DFT results

an O vacancy with added 2 H near the interface of amorphous HfO2 on amorphous SiO2, 2.7 Å into the amorphous HfO2 from interface 1 by DFT (r2SCAN) (remark: one site in one model; not checked against measurements) => E_bind (>0 if bound) with respect to 2 separate H_i at 3.8 Å inside a-HfO₂, EF at the a-HfO₂ conduction-band minimum 0.27 eV